Computed values

Ta2NbSb (space group P42/mmc), Ti at the Nb position (Ti_Nb), 1/8 substitution
functional: DFT-r2SCAN
density of states within about 0.4 eV of the Fermi level: 0.621 states/eV per atom

Ti2TaNb3 (space group P-1), (010) surface, 10.7 Å film
functional: DFT-HSE06
work function: 3.64 eV

HfZrMoZn (space group P4mm), (110) face, 11.9 Å slab
functional: DFT-r2SCAN
work function: 4.31 eV

Cd3ZnS3Te (space group P1), Sb at the Cd position (Sb_Cd) (site 2 of 6), 1/12 substitution
functional: r2SCAN+rVV10
calculated widest gap near the Fermi level: 0.902 eV
calculated gap between filled and empty levels: 0.177 eV

SrCaNi4F12 (space group C2/m)
functional: DD-RSH-CAM
reflectance at 589 nm: 1.963 %
refractive index at 589 nm: 1.326
extinction coefficient at 589 nm: 0.000
refractive index at 193 nm: 1.348
extinction coefficient at 193 nm: 0.000

ScTi3 (space group Pmmn)
functional: DFT (LDA)
density of states within about 0.2 eV of the Fermi level: 1.092 states/eV per atom

Ti3Mo13 (space group Amm2), Nb at the Mo position (Nb_Mo) (site 6 of 7), 1/26 substitution
functional: vdW-DF3-opt2
density of states within about 0.4 eV of the Fermi level: 0.652 states/eV per atom

Sc8P3S4 (space group C2/m), neutral Sc vacancy (V_Sc) (next to 3 P and 3 S), supercell of 30 atoms
functional: DFT (LDA)
density of states within about 0.4 eV of the Fermi level: 0.403 states/eV per atom

ordered In0.5Sc0.5N (space group Pmc21), neutral Sc vacancy (V_Sc), supercell of 32 atoms
functional: DFT-PBEsol
remark: doubtful: two programs disagree under PBEsol
largest spin moment on one atom: 0.430 μB

L12 Ni3Sn, Al at the Sn position (Al_Sn), 1/8 substitution
functional: DFT-r2SCAN
lattice constant a: 3.672 Å
mean distance from the doped site to its 12 nearest neighbours: 2.539 Å
change in volume per atom: -1.554 %

VCrIrSi (space group F-43m), (110) face, 4.1 Å slab
functional: DFT-PBEsol
remark: doubtful
work function: 4.73 eV

CrFeSi (space group F-43m), (110) face, 9.4 Å slab
functional: MS2
work function: 4.55 eV

Y4Ag2InGa (space group R-3m)
functional: r2SCAN+SOC
density of states within about 0.4 eV of the Fermi level: 0.646 states/eV per atom

Ti2RuRhCo2Al2 (space group P-4m2)
functional: DFT-PBEsol
volume: 12.8 Å³ per atom

Ni4CuSn (space group C2/m)
functional: DFT-r2SCAN
lattice constant a: 8.100 Å
lattice constant b: 3.601 Å
lattice constant c: 5.236 Å
density: 9.557 g/cm³
mean distance to the nearest neighbour: 2.501 Å
β of the conventional cell: 108.4 °

cubic Ti2C, Y at the Ti position (Y_Ti), 1/32 substitution
functional: r2SCAN+SOC
substitution energy: 1.64 eV

BaPbHfNbO6 (space group F-43m)
functional: DFT-PBEsol
volume: 13.7 Å³ per atom

AuCrTe2 (space group R-3m)
functional: PET-OMat-S (machine-learned potential)
volume: 28.7 Å³ per atom

Zr3Fe2Ir (space group P4/mmm), (110) face, 6.8 Å slab
functional: DFT-r2SCAN
surface energy: 1.84 J/m²

Sc8BiSb5 (space group I-4), Pb at the Sb position (Pb_Sb) (site 1 of 2), 1/10 substitution
functional: TM
density of states within about 0.4 eV of the Fermi level: 0.944 states/eV per atom

Mg5Y (space group P4/mmm)
functional: DFT-HSE06
remark: doubtful
density of states within about 0.2 eV of the Fermi level: 0.370 states/eV per atom

NbIr (space group P21/m), (001) face, 19.5 Å slab
functional: optPBE-vdW
work function: 4.21 eV

K2HF (space group P4/mmm), Ba at the K position (Ba_K) (next to 4 F and 2 H), 1/16 substitution
functional: r2SCAN+D3(BJ)
largest spin moment on one atom: 0.130 μB

ordered Si0.5Ge0.4Sn0.1 (space group C2), Sb at the Sn position (Sb_Sn), with 25% antimony
functional: DFT-HSE06
calculated gap between filled and empty levels: 0.000 eV

TlGeVCl6 (space group P312), Cd at the Tl position (Cd_Tl), with 25% cadmium
functional: DFT-HSE06
calculated gap between filled and empty levels: 0.289 eV
net spin moment of the cell: 9 μB
largest spin moment on one atom: 2.557 μB

MnPd2Ga, (100) thin film, ~8 Å thick ({110} of the parent tetragonal lattice), outermost Ga replaced by In
functional: DFT-r2SCAN
remark: doubtful
spin polarisation near the Fermi level: -10.28 %

Au3In2Bi (space group Cmcm)
functional: DFT-PBEsol
density of states within about 0.4 eV of the Fermi level: 0.385 states/eV per atom

CaZn3Ge2 (space group C2/m), (110) face, 7.8 Å slab
functional: r2SCAN+SOC
work function: 3.22 eV

NaRhS2 (space group P-3m1)
functional: WC
remark: doubtful: it includes the strain energy of another functional's geometry
formation energy: -0.82 eV per atom

Nb6Co2BiSb (space group Pm)
functional: DFT-r2SCAN
density of states within about 0.4 eV of the Fermi level: 0.710 states/eV per atom
shear modulus (Hill average): 61.78 GPa
Young's modulus (Hill average): 162.8 GPa
energy of mixing from Nb3CoBi and Nb3CoSb in the P21/m structure: 2.399 meV/atom
Poisson's ratio (Hill average): 0.317
longitudinal speed of sound in a polycrystal: 5.015 km/s

Ru5Co4Ni (space group P4/m)
functional: DFT-PBEsol
density: 11.27 g/cm³
mean distance to the nearest neighbour: 2.536 Å
lattice constant a: 5.734 Å
lattice constant c: 3.584 Å
mean distance from Ru to its 8 nearest neighbours: 2.548 Å

Ge4SSe3 (space group Cmc21)
functional: DFT-HSE06
calculated smallest direct gap: 1.510 eV
hole mass (harmonic mean over directions): 0.377 m_e